Simulation summary

At the HSE06 hybrid DFT level, HgSb2SeSCl2 [Cm] (-2% biaxial strain in the (100) plane) shows a distance from mercury to the furthest atom in its first coordination sphere of 3.844 Å.

According to DFT (PBEsol), CaInSn4 [Immm] has a volume of 27 Å³/atom.

According to DFT (PBEsol), RbTaP₂O₈ [C2/m, #12] (remark: doubtful) has an electron effective mass of 1.19 m₀.

At the mBEEF level, MoPdS₄ [P2₁/c, #14] shows an enthalpy of formation of -0.2 eV per atom.

According to r2SCAN meta-GGA, Hf₇Ni₆ [R3̄m, #166] has an enthalpy of formation of -0.3 eV per atom.

At the r2SCAN+rVV10 level, PtSeO₄ [Cmcm, #63] shows an orientationally averaged effective hole mass (harmonic average) of 2.326 m₀.

At the HSE06 hybrid DFT level, Ti₂ZrMoTe₈ [P2/m, #10] shows a magnetic moment per atom of 0.2 μ_B/atom.

At the r2SCAN meta-GGA level, Ti₅Ir₄Al [P4/mmm, #123] shows a volume of 15 Å³/atom.

According to DFT-LDA, Sr2Sc2O5 [P4/mmm] has a volume of 14 Å³/atom.

According to PET-OMat-S (machine-learned potential), In₂Ga₂B₄AsP₇ [P1, #1] (ordering with P1 symmetry, 17% of pairs unlike) has a volume of 17 Å³/atom.

At the rev-vdW-DF2 level, mercurous fluoride (HgF) [I4/mmm, #139] (remark: doubtful) shows an orientationally averaged effective hole mass (harmonic average) of 2.583 m₀.

According to r2SCAN meta-GGA, Pb₃SnTe₄ [C2/m, #12] ((001) biaxial strain, ε = +1%) (remark: doubtful) has an orientationally averaged effective hole mass (harmonic average) of 0.103 m₀.

At the DFT (PBEsol) level, FeCo₄Cu₃ [Pmmm, #47] ((100) biaxial strain, ε = +1%) shows a magnetic moment per atom of 1.1 μ_B/atom.

According to r2SCAN+D3(BJ), C₁₀H₂₀MgO₁₂ [P1̄, #2] (remark: without LO-TO splitting) has a top zone-centre optical mode of 3605 1/cm.

According to r2SCAN meta-GGA, Ba₃Ga₂O₆ [I4/mmm, #139] (pressurized to 10 GPa) has an electron effective mass of 0.44 m₀.

According to r2SCAN meta-GGA, scheelite-type samarium arsenate ((001) biaxial strain, ε = +0.8%) has a maximum local spin moment of 4.945 Bohr magnetons, a strain-induced change in total energy of 1.354 meV per atom and a mean in-plane normal stress in the tension-positive convention of 2.152 GPa.

At the r2SCAN+rVV10 level, Ni₂BrCl₃ [P1̄, #2] (ordering with P1̄ symmetry, 50% of pairs unlike) shows an energy per atom referenced to the P1-ordered phase with 50% unlike pairs of -1.662 meV per atom.

According to DFT (PBEsol), Pd₂Te [P6₃/mmc, #194] has an enthalpy of formation of -0.2 eV per atom.

According to r2SCAN meta-GGA, InGa₆As₇ [R3, #146] (constrained to the InGa₆P₇ lattice) has an orientationally averaged effective hole mass (harmonic average) of 0.163 m₀.

At the PET-MAD-S 1.6 (machine-learned potential) level, Ge₆Se₅Te [C2/m, #12] (uniaxial strain ∥ [100]: -3%) shows a strain-induced change in total energy of 3.706 meV per atom and an axial stress under uniaxial loading (tensile positive) of -1.612 GPa.

At the MACE-MPA-0 (machine-learned potential) level, CdHgZn3Te5 [R3m] (remark: without LO-TO splitting) shows a top zone-centre optical mode of 175 1/cm.

At the MGGAC level, Rb2MgIBr3 [Immm] (at 1.5 GPa) shows a median optical transition energy of 9.781 eV.

According to MACE-MPA-0 (machine-learned potential), Y₃C₂ [R3̄m, #166] has a volume of 22 Å³/atom.

According to WC, Cu2ZnIn2S5 [Cm] (remark: doubtful: it includes the strain energy of another functional's geometry) has an enthalpy of formation of -0.5 eV per atom.